DFT results

crystal  symmetry  theory  calculated band gap [eV]
Y2CF2  P-3m1, no. 164  r²SCAN  1.43